When a substitutional Ag impurity at the Ge site in rutile GeO2 (charge 0, spin 1/2, about D2h symmetry, nucleus: Ge with 6 O at 1.86 to 1.92 Å, 2.92 Å from the atom with the most spin, mean of 2 alike) is calculated with PBEsol on HSE06 geometries (remark: the isotropic part lacks core polarization), the isotropic component of the germanium-73 hyperfine tensor is 1.81 MHz and the ⁷³Ge axial hyperfine parameter b (defined by A∥ = a + 2b) is -0.06 MHz. We ran PBEsol on HSE06 geometries on Ga on a lattice site neighboring S on a lattice site in diamond-cubic Ge (at the measured lattice, charge 0, spin 1/2, about C3v symmetry, nucleus: Ge with 4 Ge at 2.45 to 2.46 Å, 2.45 Å from the atom with the most spin, mean of 6 alike) (remark: the cell is far too small for this state; sensitive to the k-mesh; the isotropic part lacks core polarization) and found that its isotropic component of the germanium-73 hyperfine tensor is -7.96 MHz and its ⁷³Ge axial hyperfine parameter b (defined by A∥ = a + 2b) is -0.30 MHz.